{"compound": "low-density amorphous structure of InGaZnO4 at 5.24 grams per cubic centimetre", "system": "metal with a share of the trapped electrons at interstitial H (charge -1; with two electrons trapped on metals)", "method": "HSE06 ΔSCF on r2SCAN geometries", "remark": "not checked against measurements; a learned potential made the glass; most sites include a lasting rearrangement of the glass; most sites are probably less stable than at charge +1", "1-standard-deviation spread of the Ga 2p XPS chemical shift over the 10 sites at which that atom is gallium [eV]": 0.19}
{"compound": "reaction Mo((CH3)3CN)2(N(CH3)2)2* → Mo((CH3)3CN)(N(CH3)2)2* + (CH3)3CN* on Mo(110) precovered with 1.1 (CH3)3CN per nm²", "system": "1.75 nm² of surface per periodic cell", "method": "RPBE//rev-vdW-DF2", "remark": "only an estimate, as no saddle converged", "transition-state energy relative to the gas-phase reactant [eV]": 1.18, "transition-state destabilisation relative to the clean surface, both energies referenced to the gas (positive = less stable) [eV]": 1.40}
{"compound": "SiHF3 on a tetragonal MoSi2(110) surface terminated by both Mo and Si atoms", "method": "rev-vdW-DF2", "ΔZPE of adsorption [eV]": -0.04, "Bader charge on the adsorbate (net) [e]": -0.51, "work function change upon adsorption at one adsorbate per 1.25 nm² [eV]": 0.78, "largest harmonic frequency of the adsorbed species [cm-1]": 1715}
{"compound": "α-cristobalite SiO2(101) terminated by 4.9 non-geminal single silanol groups per nm²", "system": "reaction O-Ru(C5H5)(CO)2* + H2O → O-Ru(OH)(CO)2* + CpH (co-reactant's ligand exchange; following O-H* + RuCpEt(CO)2 → O-Ru(C5H5)(CO)2* + C2H6; the grafted Ru is bonded to one O of the surface), cell cross-section 1.63 nm² parallel to the surface", "method": "transition-state theory on ωB97M-V//r2SCAN+rVV10", "remark": "r2SCAN+rVV10 missed its lab check on barriers; the products lie above the transition state", "log₁₀ of the first-order rate constant for reaction from the adsorbed state, in s⁻¹, at 300 °C": -5.2, "log₁₀ of the first-order rate constant for reaction from the adsorbed state, in s⁻¹, at 400 °C": -2.5}